First-principles data

Q: What does PBEsol give for rock-salt CaS [Fm-3m] (+1.5% isotropic strain within the (001) plane)?
A: The mh* (harmonic average over directions) is 0.481 m_e, the Voigt–Reuss–Hill shear modulus is 39.77 GPa, the Young's modulus E in the Hill approximation is 96.31 GPa, the total energy per atom referenced to zero strain is 4.523 meV per atom and the average in-plane stress (σxx + σyy)/2 (tensile > 0) is 2.098 GPa.

Q: What does r2SCAN give for zinc-blende ZnS [F-43m] (+3% biaxial strain in the (001) plane)?
A: The mh* (harmonic average over directions) is 0.398 m_e, the total energy per atom referenced to zero strain is 9.542 meV per atom and the average in-plane stress (σxx + σyy)/2 (tensile > 0) is 2.617 GPa.
In experiments on unstrained ZnS (zincblende, F-43m), the hole mass is 0.59 m_e (300 K).

Q: What does AM05 give for delafossite AgInO2 [R-3m] (remark: doubtful: the gap is so narrow that the bands may be inverted)?
A: The mh* (harmonic average over directions) is 1.496 m_e.

Task: estimate the GLLB-SC result for ScAlN2 [R-3m] (-1.6% biaxial strain in the (0001) plane).
Answer: mh* (harmonic average over directions) 0.542 m_e

Task: estimate the PBE result for orthorhombic Mg2H3F [Imma].
Answer: mh* (harmonic average over directions) 1.164 m_e and mixing energy relative to MgF2 and MgH2 in the P42/mnm structure 19.35 meV per atom

Q: What does PBEsol give for trigonal InGaAlP3 [P3m1]?
A: The mh* (harmonic average over directions) is 0.236 m_e, the Voigt–Reuss–Hill shear modulus is 41.94 GPa, the Young's modulus E in the Hill approximation is 106.7 GPa, the elastic constant C11 is 139.4 GPa and the elastic constant C12 is 48.31 GPa.

Q: What does PBEsol give for tetragonal Sc2InN3 [I4/mmm] (+1.5% isotropic strain within the (001) plane) (remark: doubtful)?
A: The mh* (harmonic average over directions) is 0.380 m_e.

Q: What does AM05 give for half-Heusler ScNiSb [F-43m] (+0.5% isotropic strain within the (111) plane)?
A: The mh* (harmonic average over directions) is 0.360 m_e.

Task: estimate the LDA result for stishovite (SiO2) [P42/mnm] (at a pressure of 8 GPa).
Answer: mh* (harmonic average over directions) 1.177 m_e

Q: What does WC give for tetragonal K2PdBr4 [P4/mmm] (remark: doubtful)?
A: The mh* (harmonic average over directions) is 3.436 m_e.

Task: estimate the PBEsol result for tetragonal TiSnC2 [P-4m2].
Answer: mh* (harmonic average over directions) 0.620 m_e, Voigt–Reuss–Hill shear modulus 53.07 GPa, Young's modulus E in the Hill approximation 142.3 GPa, elastic constant C11 266.8 GPa and elastic constant C12 70.45 GPa

Task: estimate the r2SCAN result for ZrSiC2 [P3m1] (+1.2% uniaxial strain along [11-20]) (remark: doubtful).
Answer: mh* (harmonic average over directions) 0.334 m_e

Task: estimate the GLLB-SC result for alpha-Li3Sb.
Answer: mh* (harmonic average over directions) 0.493 m_e

Q: What does LDA give for marcasite FeS2 [Pnnm] (at a pressure of 5 GPa)?
A: The mh* (harmonic average over directions) is 0.679 m_e.

Task: estimate the PBEsol result for trigonal YScGaN3 [P3m1] ((0001) biaxial strain, ε∥ = -2.25%, ε⊥ = 0).
Answer: mh* (harmonic average over directions) 0.602 m_e, total energy per atom referenced to zero strain 19.58 meV per atom and average in-plane stress (σxx + σyy)/2 (tensile > 0) -12.16 GPa

Q: What does GLLB-SC give for rhombohedral KO3Br [R3m]?
A: The mh* (harmonic average over directions) is 1.210 m_e.